Computed values

compound; symmetry; functional; bulk modulus B0 [GPa]
monoclinic Y₆BS₅; C2/m; r2SCAN; 92
Cs2Hg3Sn2S8; P-1; r²SCAN+rVV10; 21